First-principles data

Compound  Case  Functional  Remark  Quadrupole coupling C_Q of ¹⁷O [MHz]  Field-gradient asymmetry η
amorphous InGaZnO4  O atom (bonded to 2 In and 1 Ga; 2.97 Å from the defect) at an O vacancy holding one H (charge +1; as H on metal; the missing O was bonded to 2 Ga and 1 Zn; nearest metals Ga at 1.8 Å, Zn at 2.0 Å, Ga at 2.8 Å, Zn at 3.2 Å and In at 3.3 Å)  r2SCAN meta-GGA  such values missed their lab check; a learned potential made the glass  4.72  0.57